orthorhombic ordered Cs1.5Rb0.5SbF5 (Amm2, orthorhombic)
functional: r²SCAN+SOC
remark: doubtful: it includes the strain energy of another functional's geometry
energy relative to the composition-weighted average of Rb2SbF5 and Cs2SbF5 in their Cmcm forms: 2.080 meV/atom

orthorhombic ordered Cs0.5Rb1.5SbF5 (Amm2, orthorhombic)
functional: DFT (LDA)
energy relative to the composition-weighted average of Rb2SbF5 and Cs2SbF5 in their Cmcm forms: 9.035 meV/atom